Hf3Zr2S10 in C2/m by MACE-MPA-0+D3(BJ) (machine-learned potential) (remark: without LO-TO splitting) => highest-frequency Γ mode without LO–TO splitting 332 cm^-1
Al3PN2 in Cmc21 by PET-OMAD-S (machine-learned potential) (remark: without LO-TO splitting) => highest-frequency Γ mode without LO–TO splitting 669 cm^-1
ScCu3In2O6 in C2/m by MACE-MPA-0 (machine-learned potential) (remark: without LO-TO splitting) => highest-frequency Γ mode without LO–TO splitting 615 cm^-1
Ni4InSb in P-6m2 by PET-OMat-S (machine-learned potential) (remark: without LO-TO splitting) => highest-frequency Γ mode without LO–TO splitting 247 cm^-1
TiNbN2 in P-6m2 by PBE (remark: without LO-TO splitting) => highest-frequency Γ mode without LO–TO splitting 612 cm^-1
zinc silicon nitride (ZnSiN2) in P3m1 by PBE (remark: without LO-TO splitting) => highest-frequency Γ mode without LO–TO splitting 985 cm^-1
zinc metastannate (ZnSnO3) in C2/m by rigid-ion Morse (force field) (remark: without LO-TO splitting) => highest-frequency Γ mode without LO–TO splitting 786 cm^-1
In3PSb2 in Imm2 by SevenNet-0 (machine-learned potential) (remark: without LO-TO splitting) => highest-frequency Γ mode without LO–TO splitting 276 cm^-1
WTiO4 in I-4m2 by PBE (remark: without LO-TO splitting) => highest-frequency Γ mode without LO–TO splitting 621 cm^-1
Ti3Pt3Ge2Si in I-4m2 by PBE (remark: without LO-TO splitting) => highest-frequency Γ mode without LO–TO splitting 321 cm^-1
PtNiGeSi in P4mm by PBEsol (remark: without LO-TO splitting) => highest-frequency Γ mode without LO–TO splitting 305 cm^-1
AgCuAl2 in R3m by PBE (remark: without LO-TO splitting) => highest-frequency Γ mode without LO–TO splitting 324 cm^-1
PtPdSi2 in P21/m by PBE (remark: without LO-TO splitting) => highest-frequency Γ mode without LO–TO splitting 379 cm^-1
FeCoPt2 in Pmmm by EAM (force field) (remark: without LO-TO splitting) => highest-frequency Γ mode without LO–TO splitting 240 cm^-1
ScV2N2Br in P-6m2 by PBE (remark: without LO-TO splitting) => highest-frequency Γ mode without LO–TO splitting 508 cm^-1
beta-tin nitride by PBEsol (remark: without LO-TO splitting) => highest-frequency Γ mode without LO–TO splitting 758 cm^-1
Zn2AsI in P3m1 by PBEsol (remark: without LO-TO splitting) => highest-frequency Γ mode without LO–TO splitting 261 cm^-1
Li2ScInO4 in I-4m2 by SevenNet-0 (machine-learned potential) (remark: without LO-TO splitting) => highest-frequency Γ mode without LO–TO splitting 532 cm^-1
SnSi2Ge3 in P3m1 by PET-OMAD-S (machine-learned potential) (remark: without LO-TO splitting) => highest-frequency Γ mode without LO–TO splitting 381 cm^-1
CoNiAl in P3m1 by PBE (remark: without LO-TO splitting) => highest-frequency Γ mode without LO–TO splitting 343 cm^-1
Sc2TaNbN4 in P-6m2 by PBE (remark: without LO-TO splitting) => highest-frequency Γ mode without LO–TO splitting 675 cm^-1
Al5As4Sb in I-4m2 by MACE-MPA-0 (machine-learned potential) (remark: without LO-TO splitting) => highest-frequency Γ mode without LO–TO splitting 344 cm^-1
Pt2AgCu4Al3 in Cm by EAM (force field) (remark: doubtful: it relaxed to a cell whose proportions differ from the given one's by over 8%; without LO-TO splitting) => highest-frequency Γ mode without LO–TO splitting 296 cm^-1
Ga3PAsSb in Cm by PBEsol (remark: without LO-TO splitting) => highest-frequency Γ mode without LO–TO splitting 349 cm^-1